| Formula | Symmetry | Case | Functional | Result |
|---|---|---|---|---|
| Ga2Al2GeO8 | C2/m, #12 | T = 600 K | r2SCAN | median vg (heat carriers, lowest-κ direction) 3.2 km/s; median relaxation time of heat-carrying phonons along the lowest-κ direction 11 ps |
| LaCuTe2 | P2/m, #10 | T = 300 K | r2SCAN+rVV10 | phonon frequency at 50% of cumulative κ_lat (grain size 100 nm) 40 cm⁻¹; phonon frequency at 90% of cumulative κ_lat (grain size 100 nm) 95 cm⁻¹ |
| MgAu2O4 | I41/a | holes | HSE06+SOC | Seebeck coefficient S at T = 900 K and doping concentration 1e+18 cm⁻³ 795 μV K⁻¹; Seebeck coefficient S at T = 900 K and doping concentration 1e+19 cm⁻³ 597 μV K⁻¹; Seebeck coefficient S at T = 900 K and doping concentration 1e+20 cm⁻³ 399 μV K⁻¹; Seebeck coefficient S at T = 900 K and doping concentration 1e+21 cm⁻³ 202 μV K⁻¹ |
| Ag3Bi3TiS8 | R-3m, #166 | CB electrons | HSE06+SOC | highest power factor normalised by the relaxation time at room temperature with a Seebeck coefficient of magnitude no less than 100 microvolts per K 15 ×10¹⁰ W/(m K² s) |